Simulation summary

DFT-LDA run on (112̄0) rhombohedral ordered In₀.₄Al₀.₆P₀.₄As₀.₆ surface (R3m, #160), 6.1 Å thick layer finished: electron affinity = 5.12 eV
GGA-PBE run on (100) orthorhombic ordered PdGe₀.₅Si₀.₅ surface (Pmn2₁, #31), 3.5 Å thick layer finished: surface energy = 1.01 J/m²